DFT results

crystal	symmetry	system	functional	remark	magnetic moment [μB/atom]
YMnGe2	Cmcm	-	rMS-RPBEl	not the ground state	0.57
Co2Ga2Se5	P-3m1	at 4.5 GPa	HSE06+SOC	-	0.22
EuMg2La	No. 225	-	DFT-LDA	-	1.83
LiCa2RuO6	No. 87	-	HSE06 hybrid DFT	-	0.10
Mn5Co6Ga	Cmmm	-	vdW-DF-cx	-	1.67
Sr2RuRhO6	No. 148	-	r2SCAN+SOC	-	0.30
Nb2MnCu9	No. 123	-	DFT (PBEsol)	not the ground state	0.41
TiZrVTe6	Cm	+1.6% biaxial strain in the (001) plane, other dimensions held	HSE06 hybrid DFT	-	0.20
CsRbIrCl4Br2	No. 119	-	PBEsol+SOC	doubtful	0.02
Hf5Ir4Co	No. 123	-	BLYP	not the ground state	0.14
CoF3	No. 221	-	PBEsol+SOC	-	0.74
CaPdMn	No. 74	-	r2SCAN meta-GGA	not the ground state	1.26